Relaxed structures from a DFT study of these cases:
- an O vacancy with added H near the interface of amorphous ZrO2 on amorphous Al2O3
- an O vacancy near the interface of amorphous ZrO2 on amorphous Al2O3

They can include metastable forms and reference structures, such as a clean host or a free molecule. Learned potentials proposed many of the starting structures, and made any amorphous part.

A periodic cell (Al52HO157Zr40, charge +1), relaxed in r2SCAN:
250
Lattice="11 0 0 0 11 0 0 0 23.5601" pbc="T T T"
O 0.697 4.502 0.136
Al 3.28 7.126 0.079
Zr 0.015 6.552 0.154
Zr 4.615 2.236 0.416
Zr 1.108 9.458 0.38
O 9.6 3.086 0.514
O 3.72 5.398 0.549
O 7.079 7.24 0.512
O 2.305 0.141 0.578
Zr 8.122 1.781 0.819
O 10.095 8.284 1.047
Zr 4.481 9.969 1.047
Zr 8.034 8.903 1.06
O 1.656 7.542 1.278
O 4.372 7.759 1.416
O 8.594 10.928 1.433
O 7.436 4.969 1.584
O 0.844 1.927 1.664
O 6.311 9.803 1.764
Zr 5.345 5.771 1.868
O 4.338 1.057 1.992
O 4.999 3.653 1.999
O 10.207 5.854 2.113
Zr 0.007 3.792 2.151
O 0.763 9.8 2.397
O 6.965 1.603 2.602
O 3.335 9.854 2.723
Zr 2.088 0.585 2.763
O 1.62 4.304 3.075
Zr 10.644 8.044 3.054
O 8.502 8.92 3.116
Zr 2.967 7.912 3.249
Zr 8.304 5.33 3.373
O 3.935 6.127 3.367
O 6.649 6.68 3.381
Zr 7.441 10.769 3.448
Zr 5.187 2.369 3.583
O 9.502 3.588 3.571
O 1.245 7.048 3.921
O 3.299 1.592 4.116
O 9.081 0.732 4.222
O 6.962 3.923 4.22
O 9.392 6.947 4.402
O 0.994 0.735 4.481
O 6.057 9.564 4.458
Zr 2.671 4.979 4.605
O 4.419 3.9 4.692
Zr 7.453 7.927 4.863
Zr 8.368 2.509 5.035
O 10.91 8.958 4.971
O 6.493 1.45 5.173
O 3.428 8.362 5.178
Zr 10.428 10.826 5.525
O 8.48 9.658 5.638
O 1.823 3.391 5.666
O 7.52 5.991 5.741
Zr 2.357 1.408 5.98
Zr 5.839 4.749 5.973
Zr 10.898 7.135 6.061
Zr 4.778 9.449 6.134
O 1.582 5.904 6.159
O 4.174 0.418 6.271
O 10.055 1.987 6.302
O 10.165 5.165 6.301
O 4.155 5.903 6.414
O 7.687 3.463 6.725
O 6.508 8.319 6.663
O 1.323 10.862 6.8
O 4.851 3.262 7.188
Zr 0.711 4.12 7.207
Zr 5.785 1.439 7.4
O 1.104 8.089 7.443
Zr 7.824 9.707 7.549
Zr 8.477 5.253 7.573
Zr 2.884 6.905 7.627
O 9.943 10.453 7.583
O 7.813 0.816 7.653
O 9.411 7.301 7.715
O 1.531 2.331 7.941
O 5.834 10.378 7.92
O 6.415 5.311 7.991
O 3.773 8.745 7.985
Zr 9.584 1.614 8.273
O 9.975 3.749 8.457
O 1.517 5.469 8.548
Zr 0.76 9.858 8.456
O 3.956 1.022 8.84
Zr 5.094 4.217 9.02
O 6.175 2.431 9.222
O 4.048 6.065 9.354
O 8.411 9.262 9.471
Zr 4.321 10.105 9.511
O 0.014 0.722 9.551
O 8.575 5.609 9.627
Zr 2.246 1.777 9.779
O 3.212 3.653 9.81
O 2.206 10.425 9.836
Zr 9.479 7.452 9.934
O 0.071 8.698 10.069
O 8.952 2.147 10.169
O 5.82 8.483 10.202
O 2.316 7.439 10.326
Zr 2.102 5.321 10.474
O 5.865 0.007 10.624
O 0.818 3.7 10.637
Zr 9.604 4.049 10.643
Zr 4.386 7.299 10.975
Zr 5.661 1.946 11.143
O 5.616 4.103 11.075
O 10.661 6.077 11.107
Zr 7.311 9.664 11.103
Zr 10.202 0.87 11.498
O 3.751 1.583 11.456
O 3.718 9.165 11.479
Zr 1.579 8.997 11.599
O 8.448 7.992 11.737
O 1.322 1.435 11.764
O 8.235 0.296 11.985
O 8.249 4.394 12.149
O 3.332 5.943 12.18
O 10.221 2.748 12.319
Al 6.549 4.971 12.251
O 10.956 10.112 12.311
Al 0.936 3.168 12.372
Al 2.776 1.214 12.919
Al 10.853 6.269 12.878
H 5.498 9.337 12.88
O 6.48 2.067 12.98
O 1.189 7.467 13.024
Al 7.615 7.111 13.06
O 6.451 9.311 13.08
O 0.815 4.803 13.171
O 2.111 10.47 13.412
Al 8.107 1.309 13.564
O 2.271 2.882 13.555
O 9.198 6.233 13.673
Al 2.792 6.593 13.79
O 4.257 0.601 13.855
O 9.824 0.74 13.874
O 6.642 4.654 14.031
Al 8.428 4.508 14.123
O 3.577 8.211 14.139
Al 0.329 10.685 14.078
Al 5.623 1.502 14.452
O 8.632 2.795 14.496
Al 3.533 10.018 14.485
O 4.447 5.906 14.635
O 7.034 0.432 14.764
Al 1.568 4.078 14.841
O 6.845 7.469 14.788
Al 6.813 9.668 14.893
O 0.86 1.208 15.083
Al 10.233 2.127 15.096
O 2.01 5.82 15.247
Al 4.907 7.559 15.203
Al 5.422 4.621 15.291
O 10.837 3.856 15.432
O 10.842 9.641 15.406
O 5.214 2.84 15.541
O 5.158 9.483 15.512
O 8.261 9.198 15.782
O 8.42 5.235 15.946
O 3.01 10.771 15.989
Al 8.232 7.327 16.07
O 2.385 3.183 16.188
Al 2.171 1.331 16.253
O 9.997 7.087 16.367
O 9.652 1.225 16.514
Al 9.339 10.428 16.539
Al 10.242 5.189 16.587
Al 0.073 8.457 16.693
O 4.338 7.348 16.862
O 5.853 4.886 17.049
Al 2.263 6.237 16.999
Al 4.331 10.311 17.199
O 5.262 0.762 17.346
Al 5.488 2.433 17.315
O 1.64 7.911 17.341
O 7.238 2.84 17.513
Al 7.647 4.64 17.48
O 0.712 5.492 17.523
O 7.349 7.193 17.637
Al 8.497 1.648 17.746
O 10.345 9.689 17.818
O 8.016 10.963 17.799
O 2.463 1.537 17.958
Al 2.524 3.38 17.982
Al 5.615 7.649 18.017
O 9.562 4.353 18.073
O 3.189 5.175 18.088
O 5.54 9.374 18.228
O 2.972 10.066 18.415
O 4.398 3.16 18.59
Al 4.907 4.983 18.636
Al 2.131 8.646 18.886
Al 6.924 10.211 18.921
O 1.139 3.542 19.136
Al 0.126 5.049 19.209
O 7.596 5.11 19.218
O 9.101 2.052 19.321
O 5.325 6.59 19.364
Al 8 6.935 19.443
Al 10.679 10.369 19.426
Al 2.658 0.497 19.47
O 9.737 6.817 19.627
O 7.673 8.809 19.707
O 0.832 0.626 19.757
Al 8.789 3.83 19.764
O 0.669 8.973 19.838
O 1.119 6.229 20.157
O 3.047 7.906 20.165
O 6.682 0.416 20.269
Al 0.965 2.307 20.392
O 2.721 1.999 20.483
O 5.328 4.432 20.451
Al 3.957 3.208 20.582
Al 10.993 7.533 20.589
O 9.422 10.777 20.566
Al 8.238 1.278 20.72
O 10.229 4.234 20.727
O 3.726 10.627 20.775
Al 2.68 6.3 21.004
O 7.813 3.045 21.058
Al 5.698 6.074 21.187
O 7.268 6.922 21.184
O 2.964 4.52 21.346
Al 5.259 0.273 21.446
Al 7.236 8.661 21.416
Al 3.949 8.868 21.389
O 5.045 2.214 21.597
O 5.653 9.348 21.691
Al 6.353 3.456 21.852
O 4.308 6.946 21.946
O 0.409 2.403 22.097
O 0.031 8.05 22.292
Al 9.503 10.616 22.318
O 8.435 0.999 22.492
Al 10.309 3.846 22.543
O 6.337 5.061 22.613
O 8.384 9.279 22.599
O 1.931 6.347 22.657
O 9.386 5.492 22.939
O 3.092 8.917 23.046
Al 2.463 4.537 23.113
O 0.039 10.947 23.072
O 5.091 0.337 23.227
O 2.732 2.764 23.436
Al 1.242 1.522 23.486
O 6.563 2.691 23.509
Al 7.72 5.699 23.51

A periodic cell (Al52HO157Zr40, charge +3), relaxed in HSE06:
250
Lattice="11 0 0 0 11 0 0 0 23.5601" pbc="T T T"
O 0.698 4.506 0.138
Zr 0.004 6.536 0.182
Zr 4.59 2.213 0.427
Zr 1.081 9.452 0.352
O 2.274 0.131 0.54
O 9.585 3.069 0.513
O 3.82 5.359 0.511
O 7.008 7.194 0.507
Zr 8.091 1.794 0.808
O 9.942 8.184 1.027
Zr 7.972 8.837 1.033
Zr 4.417 9.981 1.043
O 4.313 7.71 1.446
O 8.485 10.918 1.415
O 1.388 7.595 1.456
O 0.824 1.922 1.637
O 7.401 4.939 1.579
O 6.239 9.745 1.738
Zr 5.353 5.725 1.921
O 4.349 1.004 1.985
O 4.962 3.616 2.053
O 10.176 5.763 2.105
Zr 10.985 3.776 2.154
O 0.592 9.891 2.305
O 6.958 1.627 2.644
O 3.184 9.792 2.648
Zr 1.978 0.547 2.721
Zr 10.647 8.064 2.987
O 1.596 4.278 3.087
O 8.472 8.921 3.099
Zr 2.928 7.841 3.219
Zr 7.405 10.737 3.312
Zr 8.31 5.305 3.35
O 3.912 6.063 3.379
O 6.671 6.645 3.394
Zr 5.14 2.333 3.599
O 9.467 3.531 3.552
O 1.204 7.026 3.99
O 3.232 1.547 4.06
O 8.941 0.649 4.307
O 6.962 3.936 4.258
O 0.911 0.707 4.44
O 9.396 6.923 4.359
O 6.113 9.589 4.464
Zr 2.686 4.894 4.594
O 4.409 3.818 4.785
Zr 7.494 7.909 4.875
O 10.923 8.947 4.902
Zr 8.326 2.491 5.011
O 3.454 8.359 5.086
O 6.382 1.537 5.268
Zr 10.363 10.763 5.51
O 1.799 3.321 5.646
O 7.534 5.964 5.783
O 8.549 9.479 5.757
Zr 2.302 1.349 5.889
Zr 10.992 7.078 5.928
Zr 5.835 4.726 6.04
Zr 4.799 9.409 6.049
O 4.124 0.382 6.233
O 10.227 5.097 6.242
O 1.639 5.83 6.158
O 10.022 1.925 6.309
O 4.196 5.901 6.417
O 6.481 8.284 6.64
O 7.761 3.425 6.739
O 1.274 10.817 6.724
Zr 0.734 4.061 7.176
Zr 5.729 1.398 7.317
O 4.952 3.273 7.344
O 1.089 8.046 7.429
Zr 8.515 5.216 7.494
Zr 2.884 6.824 7.631
Zr 7.776 9.667 7.603
O 9.895 10.461 7.577
O 7.725 0.785 7.748
O 9.519 7.128 7.658
O 5.776 10.336 7.811
O 1.619 2.273 7.946
O 6.474 5.258 8.042
O 3.803 8.657 7.966
Zr 9.511 1.579 8.242
Zr 0.728 9.908 8.384
O 10.023 3.745 8.451
O 1.601 5.339 8.529
O 4.074 1.025 8.781
Zr 5.222 4.191 9.183
O 4.037 5.991 9.332
Zr 4.229 10.104 9.33
O 8.399 9.003 9.405
O 10.86 0.644 9.545
O 6.182 2.401 9.529
O 8.558 5.582 9.644
Zr 9.746 7.447 9.686
O 2.196 10.493 9.697
Zr 2.383 1.817 9.759
O 3.387 3.608 10.055
O 0.153 8.773 10.062
O 8.947 2.206 10.162
O 2.265 7.354 10.298
O 6.013 10.316 10.422
O 0.912 3.573 10.507
Zr 9.791 3.987 10.549
Zr 2.103 5.28 10.467
O 6.324 7.478 10.836
O 10.894 5.942 10.93
Zr 5.986 1.214 11.05
Al 7.519 6.119 11.043
Zr 4.34 7.185 10.967
O 6.066 4.905 11.057
O 3.775 9.092 11.201
O 4.004 1.225 11.371
Zr 7.473 9.191 11.421
Zr 10.133 0.859 11.468
O 8.703 7.473 11.47
Zr 1.632 9.02 11.528
O 1.457 1.401 11.648
O 8.072 0.318 11.85
O 8.362 4.723 12.089
O 10.316 2.77 12.225
O 3.427 5.956 12.193
Al 1.065 3.076 12.282
O 10.954 10.14 12.265
Al 6.73 4.043 12.433
O 6.643 2.324 12.622
Al 0.084 6.203 12.691
Al 2.918 1.164 12.828
O 1.275 7.485 12.917
O 1.065 4.76 12.976
O 6.754 9.22 13.151
O 2.153 10.45 13.303
Al 8.012 1.343 13.53
O 2.346 2.792 13.503
O 9.753 0.778 13.759
O 9.723 6.074 13.849
Al 2.85 6.595 13.81
O 4.267 0.641 13.915
O 6.73 4.8 14
Al 0.316 10.713 14.016
Al 8.524 4.673 14.233
O 3.556 8.219 14.156
O 8.631 2.897 14.334
Al 3.525 10.018 14.445
H 9.879 6.651 14.641
O 6.97 0.462 14.67
O 4.426 5.946 14.696
Al 1.614 4.045 14.772
Al 6.791 9.555 14.853
O 0.795 1.231 15
Al 10.194 2.17 14.988
Al 5.424 1.216 15.082
O 1.967 5.816 15.206
Al 5.5 4.722 15.272
Al 4.846 7.618 15.295
O 6.616 7.601 15.251
O 10.848 3.88 15.352
O 10.811 9.704 15.357
O 5.301 2.962 15.477
O 5.08 9.635 15.489
O 8.237 9.309 15.854
O 2.888 10.742 15.943
O 8.43 5.224 15.982
O 2.359 3.157 16.145
Al 2.095 1.318 16.204
O 9.917 7.162 16.248
Al 8.113 7.525 16.204
O 9.585 1.322 16.435
Al 9.318 10.528 16.526
Al 10.228 5.15 16.591
Al 0.028 8.528 16.649
O 5.151 0.922 16.869
Al 2.201 6.27 16.968
O 4.241 7.479 16.951
O 5.85 4.906 17.076
Al 4.286 10.322 17.112
Al 5.482 2.623 17.269
O 1.574 7.949 17.316
Al 7.647 4.703 17.548
O 0.643 5.564 17.525
O 7.226 2.89 17.567
O 8.013 0.068 17.821
Al 8.523 1.738 17.757
O 7.368 7.198 17.778
O 10.332 9.768 17.786
O 2.418 1.526 17.913
Al 2.494 3.368 17.945
O 3.137 5.18 18.018
Al 5.608 7.73 18.034
O 9.532 4.358 18.079
O 5.593 9.503 18.159
O 3.003 10.09 18.404
O 4.352 3.171 18.539
Al 4.829 5.035 18.615
Al 2.126 8.671 18.854
Al 6.992 10.234 18.945
O 1.108 3.575 19.093
Al 0.107 5.096 19.232
O 9.134 2.074 19.342
O 7.613 5.129 19.295
O 5.282 6.626 19.348
Al 10.655 10.395 19.422
Al 2.609 0.525 19.451
Al 8.03 6.947 19.504
O 0.8 0.656 19.745
O 9.768 6.813 19.659
O 7.702 8.843 19.729
Al 8.789 3.836 19.799
O 0.65 8.995 19.808
O 1.117 6.238 20.207
O 3.001 7.942 20.184
O 6.66 0.449 20.257
O 2.683 2.044 20.431
Al 0.919 2.35 20.367
O 5.269 4.445 20.395
Al 3.911 3.242 20.595
Al 0.015 7.566 20.613
O 9.4 10.786 20.574
Al 8.234 1.287 20.719
O 10.241 4.226 20.739
O 3.675 10.672 20.772
Al 2.669 6.326 21.042
O 7.792 3.03 21.053
Al 5.719 6.061 21.125
O 7.249 6.965 21.183
Al 5.224 0.298 21.431
O 2.932 4.546 21.374
Al 7.196 8.694 21.41
Al 3.908 8.93 21.366
O 5.004 2.235 21.595
O 5.614 9.382 21.636
Al 6.335 3.435 21.844
O 4.337 6.943 21.9
O 0.401 2.402 22.091
O 0.073 8.058 22.324
Al 9.461 10.62 22.328
O 8.41 1.01 22.498
O 6.37 5.046 22.534
Al 10.311 3.844 22.558
O 8.331 9.291 22.607
O 1.985 6.389 22.756
O 9.378 5.485 22.95
Al 2.473 4.541 23.141
O 3.117 8.889 23.066
O 0.004 10.923 23.068
O 5.036 0.334 23.211
O 2.729 2.764 23.446
Al 1.227 1.524 23.465
O 6.523 2.683 23.517
Al 7.702 5.672 23.503
Al 3.483 7.081 23.531

A periodic cell (Al52HO157Zr40, charge +3), relaxed in HSE06:
250
Lattice="11 0 0 0 11 0 0 0 23.5601" pbc="T T T"
O 0.698 4.5 0.147
Zr 10.996 6.53 0.176
Zr 1.08 9.444 0.346
Zr 4.595 2.201 0.404
O 2.275 0.117 0.534
O 9.59 3.058 0.529
O 3.805 5.352 0.514
O 7.007 7.207 0.485
Zr 8.097 1.772 0.797
O 9.946 8.195 1.023
Zr 7.964 8.857 1.031
Zr 4.424 9.966 1.05
O 4.311 7.691 1.447
O 8.49 10.905 1.415
O 1.394 7.587 1.453
O 0.857 1.931 1.64
O 7.392 4.953 1.564
O 6.237 9.753 1.762
Zr 5.347 5.721 1.903
O 4.293 1.011 1.974
O 4.949 3.613 2.047
O 10.172 5.765 2.1
Zr 0.022 3.783 2.161
O 0.613 9.896 2.309
O 6.922 1.589 2.599
Zr 2.014 0.543 2.715
O 3.2 9.77 2.667
Zr 10.646 8.085 2.977
O 1.616 4.293 3.12
O 8.469 8.925 3.091
Zr 2.938 7.823 3.223
Zr 8.317 5.315 3.322
O 3.932 6.041 3.397
O 6.675 6.668 3.366
Zr 7.419 10.736 3.373
Zr 5.163 2.321 3.562
O 9.492 3.578 3.571
O 1.192 7.075 4.001
O 3.31 1.454 4.121
O 9.012 0.737 4.177
O 6.944 3.91 4.219
O 9.394 6.939 4.346
O 0.918 0.783 4.4
O 6.058 9.549 4.448
Zr 2.732 4.878 4.644
Zr 7.497 7.902 4.822
O 4.416 3.736 4.851
O 10.871 8.98 4.902
Zr 8.358 2.516 4.974
O 3.457 8.302 5.119
O 6.439 1.439 5.197
Zr 10.366 10.83 5.452
O 8.444 9.677 5.636
O 1.764 3.341 5.662
O 7.535 5.946 5.716
Zr 2.298 1.381 5.886
Zr 0.022 7.134 5.922
Zr 5.866 4.686 6.053
Zr 4.816 9.343 6.068
O 1.663 5.853 6.164
O 9.993 1.915 6.288
O 10.267 5.193 6.308
O 4.093 0.351 6.419
O 4.191 5.82 6.437
O 6.538 8.244 6.614
O 1.25 10.849 6.649
O 7.777 3.468 6.693
Zr 5.767 1.318 7.217
Zr 0.768 4.111 7.24
O 1.094 8.075 7.439
O 5.119 3.207 7.46
Zr 8.517 5.283 7.451
Zr 7.844 9.64 7.542
O 9.912 10.474 7.522
Zr 2.883 6.83 7.639
O 9.43 7.326 7.588
O 7.707 0.8 7.825
O 5.851 10.264 7.797
O 1.748 2.307 7.957
O 6.484 5.295 8.019
O 3.834 8.648 7.964
Zr 9.525 1.567 8.243
O 10.007 3.747 8.42
Zr 0.779 9.992 8.363
O 1.605 5.378 8.574
O 4.644 1.182 9.127
Zr 5.192 4.312 9.225
O 4.068 6.072 9.278
Zr 4.306 10.129 9.316
O 8.519 9.178 9.434
O 2.364 10.775 9.407
O 10.895 0.643 9.526
O 8.567 5.724 9.526
Zr 9.811 7.5 9.649
Zr 2.362 1.921 9.845
O 0.257 8.827 10.036
O 8.972 2.17 10.136
O 3.374 3.703 10.09
O 2.268 7.337 10.349
O 6.267 3.082 10.41
O 0.903 3.52 10.47
Zr 9.721 4.022 10.507
O 6.001 10.395 10.53
Zr 2.035 5.322 10.612
O 6.357 7.752 10.707
O 10.844 5.972 10.879
Al 7.486 6.248 10.947
Zr 4.409 7.169 10.932
Zr 5.755 1.302 11.128
O 5.872 5.388 11.123
O 3.734 9.133 11.117
Zr 7.589 9.345 11.258
O 8.714 7.545 11.396
Zr 10.15 0.897 11.481
O 3.812 1.339 11.484
Zr 1.607 8.93 11.635
O 1.338 1.399 11.714
O 8.204 4.682 11.757
O 8.082 0.315 11.9
Al 6.598 3.994 12.124
O 10.244 2.846 12.213
O 3.433 5.996 12.191
Al 0.987 3.122 12.292
O 10.914 10.116 12.264
O 1.156 4.847 12.746
Al 10.952 6.172 12.728
O 6.526 2.274 12.765
Al 2.774 1.158 12.935
O 1.194 7.463 12.943
O 6.981 9.004 13.234
O 2.099 10.411 13.343
Al 7.981 1.374 13.538
H 6.982 8.059 13.467
O 2.225 2.808 13.558
O 9.765 0.808 13.742
O 9.636 5.838 13.739
O 6.694 4.741 13.806
Al 2.844 6.53 13.808
O 4.203 0.608 13.929
Al 0.254 10.678 14.035
O 3.527 8.185 14.149
Al 8.451 4.656 14.191
O 8.609 2.882 14.377
Al 3.488 9.978 14.472
O 6.949 0.391 14.641
O 4.429 5.921 14.684
Al 1.63 3.972 14.884
Al 6.807 9.573 14.95
O 0.792 1.171 15.041
Al 5.417 1.231 15.019
Al 10.188 2.16 15.008
Al 5.552 4.696 15.168
O 1.98 5.742 15.202
O 6.61 7.542 15.19
Al 4.828 7.58 15.3
O 5.306 2.955 15.427
O 10.882 3.834 15.363
O 10.758 9.662 15.374
O 5.075 9.584 15.474
O 8.223 9.233 15.917
O 8.336 5.262 15.953
O 2.87 10.677 15.978
O 2.406 3.075 16.192
Al 8.134 7.387 16.163
Al 2.077 1.247 16.26
O 9.568 1.273 16.425
O 9.908 7.117 16.397
Al 10.206 5.228 16.511
Al 9.314 10.476 16.549
Al 0.004 8.48 16.675
O 5.133 0.92 16.813
O 5.826 4.844 17.044
Al 2.2 6.23 16.976
O 4.241 7.446 16.953
Al 4.284 10.32 17.125
Al 5.471 2.637 17.221
O 1.576 7.915 17.316
O 7.22 2.862 17.539
Al 7.634 4.679 17.528
O 0.655 5.502 17.488
Al 8.51 1.711 17.74
O 8 0.041 17.82
O 7.331 7.161 17.753
O 10.352 9.761 17.804
O 2.409 1.473 17.958
Al 2.506 3.321 17.981
O 9.514 4.369 18.029
O 3.134 5.148 18.036
Al 5.602 7.711 18.04
O 5.589 9.49 18.149
O 3.014 10.062 18.432
O 4.356 3.134 18.542
Al 4.833 5.006 18.601
Al 2.122 8.643 18.852
Al 6.989 10.209 18.948
O 1.099 3.541 19.094
Al 0.096 5.066 19.186
O 9.123 2.06 19.322
O 7.593 5.1 19.279
O 5.271 6.6 19.349
Al 10.663 10.372 19.436
Al 2.608 0.489 19.493
Al 8.017 6.918 19.477
O 9.751 6.789 19.656
O 7.685 8.809 19.722
O 0.803 0.627 19.796
Al 8.783 3.822 19.775
O 0.651 8.966 19.815
O 1.109 6.209 20.181
O 2.999 7.919 20.186
O 6.658 0.425 20.259
O 2.683 2.027 20.45
Al 0.917 2.334 20.38
O 5.273 4.419 20.395
Al 3.917 3.221 20.596
Al 0.004 7.532 20.601
O 9.389 10.768 20.565
Al 8.231 1.274 20.706
O 10.232 4.202 20.726
O 3.676 10.648 20.8
O 7.792 3.016 21.044
Al 2.657 6.304 21.025
Al 5.708 6.042 21.12
O 7.249 6.931 21.178
Al 5.234 0.269 21.439
O 2.936 4.532 21.369
Al 7.199 8.66 21.411
Al 3.912 8.898 21.372
O 5.006 2.214 21.604
O 5.619 9.357 21.642
Al 6.338 3.424 21.837
O 4.334 6.931 21.903
O 0.399 2.397 22.103
O 0.063 8.037 22.315
Al 9.461 10.607 22.318
O 8.413 1 22.488
O 6.353 5.033 22.538
Al 10.299 3.832 22.557
O 8.331 9.28 22.6
O 1.976 6.374 22.742
O 9.375 5.474 22.946
Al 2.468 4.531 23.132
O 3.115 8.874 23.073
O 0.001 10.912 23.065
O 5.056 0.316 23.222
O 2.735 2.756 23.434
Al 1.233 1.519 23.467
O 6.529 2.678 23.514
Al 7.692 5.683 23.479
Al 3.468 7.07 23.528
